Computed values

r²SCAN on r²SCAN+rVV10 geometries run on glassy ZrSiO4, one Ne atom, at one cell's bottleneck, in a ring of 2 Zr, 3 Si and 5 O atoms, centred 1.86 Å from the nearest atom of the undisturbed glass, closest contact Ne to O 2.29 Å (remark: not checked against measurements; a learned potential made the glass) finished: barrier to permeation (highest point of the easiest path through the glass, relative to the free gas) = 1.31 eV, barrier to diffusion (highest point of the easiest path through the glass, relative to the lowest site) = 1.27 eV
CCSD(T)//ωB97X-D3(BJ) run on the gas-phase dissociative electron attachment e⁻ + Y(OMe)3 → Y(OMe)2⁻ + OCH3 (remark: not checked against measurements) finished: thermochemical threshold energy at 0 K = 3.86 eV
ωB97M-V//ωB97X-D3(BJ) run on gas-phase oxidative addition IrCp + CH3OH → IrH(CH3O)Cp finished: Eckart tunneling factor at the highest transition state (100 °C, singlet path) = 1, Eckart tunneling factor at the highest transition state (200 °C, singlet path) = 1, Eckart tunneling factor at the highest transition state (300 °C, singlet path) = 1, Eckart tunneling factor at the highest transition state (400 °C, singlet path) = 1
transition-state theory on ωB97M-V//r²SCAN+rVV10 run on a-SiO2 surface, OH coverage 4.1 nm⁻², reaction O-H* + O-V(NMe2)3* → (O)2V(NMe2)2* + HNMe2 (later ligand exchange; following O-H* + V(NMe2)4 → O-V(NMe2)3* + HNMe2; the grafted V is bonded to one O of the surface), slab model with a 1.45 nm² lateral cell (remark: r2SCAN+rVV10 missed its lab check on barriers; a higher saddle may lie on the way; one patch of a glass that a learned potential made; the products lie above the transition state) finished: log10 of the rate constant of crossing the barrier in s⁻¹ (100 °C) = 5.1, log10 of the rate constant of crossing the barrier in s⁻¹ (200 °C) = 6.6, log10 of the rate constant of crossing the barrier in s⁻¹ (300 °C) = 7.6, log10 of the rate constant of crossing the barrier in s⁻¹ (400 °C) = 8.3
PBE0-D3(BJ)/SMD//B3LYP-D4 run on Ti–O bond cleavage in Ti(OH)3-OTi(OH)3 (a cluster model of TiO2) by H2PO4⁻ in aqueous solution, 3 additional explicit H₂O, etchant at 1 mol L⁻¹, path starting with binding of the new group at the metal center (remark: this method missed its lab check; the metal has fewer neighbors than in many solids, so may react far more easily than its film; the metal may hold too few waters; ωB97M-V's barriers on metals are below measured ones; forms with a further bridge, which can be much lower, were left out) finished: Gibbs energy barrier at 25 °C (largest rise from the reactants or any minimum reached first, even off the path) = 63.4 kJ/mol, log10 of the Eyring rate per bond in s⁻¹ (25 °C, 1 mol/L of etchant) = 1.7
ωB97M-V//ωB97X-D3(BJ) run on silyl-transfer reaction TaBr5 + Si2Cl6 → Ta(SiCl3)Br4 + SiBrCl3 in the gas phase (remark: not checked against measurements) finished: activation enthalpy at 298 K (from separated reactants, singlet path) = 173.4 kJ/mol
HISS run on C on O's site near the interface of amorphous HfO2 on amorphous In2O3, 2.3 Å into the amorphous In2O3 from interface 1 (remark: one site in one model; one charge is only metastable; the glass itself may hold the carrier; includes a wider rearrangement of the stack; a lower state of another sort isn't counted; an unsure charge correction; the same calculation in HSE06 missed its lab check) finished: transition level above valence band of amorphous In2O3 (+6/+4) = 3.31 eV
B3LYP-D4/C-PCM run on second intermediate in the aqueous cleavage of the In-O bond of In(OH)2(H2O)-OIn(OH)2(H2O) (a cluster model of In2O3) by two HF, 3 further explicit waters, etchant at 1 mol/L, its parts already together, a path on which the metal first binds the new group; at this point: with the bond whole and a new group other than water on the metal finished: In-O distance (bond to the leaving group) = 2.183 Å